Q: What does r2SCAN meta-GGA give for Hf2Ti2N3 in C2/m?
A: The volume is 12.0 Å³/atom.

Task: estimate the Boltzmann equation in the hybrid HSE06, with B's mass set to 40 result for AlBN2 in Pmc21 (temperature: 300, mass of: B, mass: 40.0).
Answer: share of the lattice thermal conductivity that is tunnelling between modes at 300 K by the Boltzmann equation in HSE06, with one element's mass changed 0.54 %, share of the heat-carrying phonons' scattering that is by four-phonon collisions at 300 K by the Boltzmann equation in HSE06, with one element's mass changed 2.0 %, free path beyond which half of the heat is carried at 300 K by the Boltzmann equation in HSE06, with one element's mass changed 167.7 nm, lattice thermal conductivity along a at 300 K by the Boltzmann equation in HSE06, with one element's mass changed 40.07 W/(m K), lattice thermal conductivity along b at 300 K by the Boltzmann equation in HSE06, with one element's mass changed 52.85 W/(m K) and lattice thermal conductivity along c at 300 K by the Boltzmann equation in HSE06, with one element's mass changed 54.53 W/(m K)

Q: What does r²SCAN+rVV10 give for the (10-1) face of barium cadmium bismuth antimonide (Ba3Cd2Bi2Sb2) in C2/m, no. 12?
A: The surface energy is 0.54 J/m2.

Task: estimate the HSE06 hybrid DFT result for Mg3HgTe4 in P-43m.
Answer: lattice thermal conductivity along a at 300 K by the Boltzmann equation in HSE06 3.01 W/(m K), lattice thermal conductivity along b at 300 K by the Boltzmann equation in HSE06 3.01 W/(m K), lattice thermal conductivity along c at 300 K by the Boltzmann equation in HSE06 3.01 W/(m K), free path beyond which half of the heat is carried at 300 K by the Boltzmann equation in HSE06 50.2 nm, mean lattice thermal conductivity with one isotope of each element at 300 K by the Boltzmann equation in HSE06 3.07 W/(m K) and share of the heat-carrying phonons' scattering that is by four-phonon collisions at 300 K by the Boltzmann equation in HSE06 22.9 %

Q: What does r2SCAN meta-GGA give for BaSb2O(BO3)2 in Cmcm?
A: The volume is 17.4 Å³/atom.

Task: estimate the r²SCAN+rVV10 result for PbB4O7 in Pmn21.
Answer: bulk modulus 165 GPa

Task: estimate the G0W0@r²SCAN, with spin-orbit coupling where it matters, averaged at 300 K, over all directions result for gallium telluride (Ga2Te3) in Imm2, no. 44 (start: r²SCAN, carriers: electrons).
Answer: mean electron mass by G0W0 0.292 mₑ

Task: estimate the r2SCAN meta-GGA result for the (131) face of holmium iridium silicide (HoIrSi2) in Cmcm, no. 63.
Answer: surface energy 1.37 J/m2

Q: What does PBE0 give for Pb2ZrTiO6 in P4mm?
A: The calculated least direct gap is 4.65 eV, the density is 7.84 g/cm³ and the energy above competing phases is 27 meV/atom.

Task: estimate the G0W0@r²SCAN result for ZrNb2C2 in R-3m.
Answer: lifetime of electrons at 2 eV by G0W0 7.4 fs, inelastic mean free path of electrons at 2 eV by G0W0 4.1 nm, inelastic mean free path of electrons at 5 eV by G0W0 0.8 nm, lifetime of holes at 2 eV by G0W0 6.9 fs and inelastic mean free path of holes at 2 eV by G0W0 2.1 nm

Q: What does r²SCAN, at 300 K with vibrations give for hafnium nickel germanide (HfNi3Ge2) in C2/m, no. 12?
A: The volume at 300 K with vibrations by r2SCAN is 13.82 Å³ per atom.

Q: What does G0W0 with spin-orbit coupling give for magnesium indium telluride (MgIn2Te4) in I-4, no. 82?
A: The calculated band gap is 2.09 eV.